{"compound": "As4LaY3", "space_group": "Cmmm", "method": "GGA-PBEsol", "volume [Å^3/atom]": 25.0}